With r²SCAN+rVV10, we obtain for the polar Pca2₁ phase of Hf₀.₅Zr₀.₅O₂ with 6.25 cat.% Sc and 6.25 cat.% P (zero stress, single Hf₁₄Zr₁₄Sc₂P₂O₆₄ SQS, homogeneous polarization switching via the tetragonal phase) (remark: not checked against measurements; the tetragonal structure is distorted; the reversed state isn't stable) an activation energy to reach the tetragonal phase of 47.0 meV per formula unit.
With HSE06 on r²SCAN+rVV10 geometries, we obtain for polar orthorhombic (Pca21) Hf0.5Zr0.5O2 with Y on 12.5% of the cation sites and compensating vacancies on 3.12% of the O sites ((001) film at -2% biaxial strain, one quasi-random Hf14Zr14Y4O62 cell, uniform polarization reversal through the tetragonal structure) (remark: not checked against measurements; the reversed state isn't stable) an activation energy to reach the tetragonal phase of 14.4 meV per formula unit.
With r²SCAN+rVV10, we obtain for Ba-substituted polar orthorhombic ZrO₂ with Ba on 6.25% of cation sites and 3.12% of the O sites vacant to compensate it (film orientation (111), biaxial strain -2%, one Zr₃₀Ba₂O₆₂ SQS, switching path: uniform, via tetragonal) (remark: not checked against measurements; the tetragonal structure is distorted; the reversed state isn't stable) an activation energy to reach the tetragonal phase of 24.4 meV per formula unit.